First-principles data

## B2 SrCd
DFT (r2SCAN) results
remark: another defect is cheaper
minimum anti-site pair energy: 2.15 eV